Simulation summary

Q: What does HSE06 give for MgCdZnSe2S (C2) (remark: doubtful: it includes the strain energy of another functional's geometry)?
A: The ΔE_mix vs. Imm2 MgCdZnS3 and Imm2 MgCdZnSe3 is 7.582 meV per atom.